Calculated properties

With r2SCAN meta-GGA, we obtain for the (332) surface of NbW3Mo2 in Imma a surface energy per unit area of 3.38 J/m^2.
Calculations on the (001) surface of Fe2Ni9Sb in P4/mmm, tetragonal with r2SCAN meta-GGA yield a surface energy per unit area of 1.52 J/m^2.
With r2SCAN+rVV10, we obtain for the (301) surface of BiInSe in Pnma (remark: perhaps lowered by a distortion) a surface energy per unit area of 0.57 J/m^2.
With r2SCAN meta-GGA, we obtain for the (010) surface of CuCoS4 in P2_1/c, monoclinic a surface energy per unit area of 0.39 J/m^2.
With r2SCAN meta-GGA, we obtain for the (101) surface of Ta5GaSn2 in I4/mcm a surface energy per unit area of 1.83 J/m^2.
With r2SCAN meta-GGA, we obtain for the (001) surface of La5IrS4 in I4/m, tetragonal a surface energy per unit area of 0.64 J/m^2.
Calculations on the (010) surface of Bi3FeO7 in P2_1, monoclinic with r2SCAN+U (remark: perhaps lowered by a distortion) yield a surface energy per unit area of 0.56 J/m^2.
With r2SCAN meta-GGA, we obtain for the (10-11) surface of Sr2Pd3In in R-3m a surface energy per unit area of 0.76 J/m^2.
With r2SCAN meta-GGA, we obtain for the (001) surface of scheelite LuVO4 a surface energy per unit area of 0.86 J/m^2.
With r2SCAN+rVV10, we obtain for the (110) surface of Li2SiSe3 in Cc a surface energy per unit area of 0.43 J/m^2.
With r2SCAN+rVV10, we obtain for the (11-20) surface of CsBeBr3 in R3m a surface energy per unit area of 0.18 J/m^2.
Calculations on the (10-14) surface of ZrTiN2 in R-3m with r2SCAN meta-GGA yield a surface energy per unit area of 1.50 J/m^2.
With r2SCAN+rVV10, we obtain for the (10-11) surface of Hf3Se2 in P6_3/mmc, hexagonal a surface energy per unit area of 1.90 J/m^2.
With r2SCAN+rVV10, we obtain for the (102) surface of Cu2BeSnS4 in I-4, tetragonal (remark: may be polar) a surface energy per unit area of 0.76 J/m^2.
Calculations on the (211) surface of Na5Gd4Si4O16F in I-4, tetragonal with r2SCAN meta-GGA yield a surface energy per unit area of 1.07 J/m^2.
With r2SCAN meta-GGA, we obtain for the (112) surface of Sc3MgC4 in Immm a surface energy per unit area of 1.43 J/m^2.
Calculations on the (101) surface of Sr2Au3Bi in P2_1/m, monoclinic with DFT (PBEsol) yield a surface energy per unit area of 0.58 J/m^2.
With r2SCAN meta-GGA, we obtain for the (011) surface of Sc3CoGa5 in Amm2, orthorhombic a surface energy per unit area of 1.43 J/m^2.
Calculations on the (31-1) surface of BeSnAsP in Cc, monoclinic with r2SCAN meta-GGA yield a surface energy per unit area of 0.93 J/m^2.
Calculations on the (10-14) surface of VFe6Ge in R-3m, rhombohedral with r2SCAN meta-GGA yield a surface energy per unit area of 2.16 J/m^2.
With r2SCAN meta-GGA, we obtain for the (11-28) surface of SrGaGe in P63/mmc a surface energy per unit area of 0.70 J/m^2.
With r2SCAN meta-GGA, we obtain for the (110) surface of AlTaO4 in Pbcn a surface energy per unit area of 1.40 J/m^2.
Calculations on the (100) surface of HfZr2N4 in Pnma, orthorhombic with r2SCAN meta-GGA yield a surface energy per unit area of 1.70 J/m^2.
With r2SCAN meta-GGA, we obtain for the (101) surface of Cs2CdSnTe4 in I-4, tetragonal a surface energy per unit area of 0.20 J/m^2.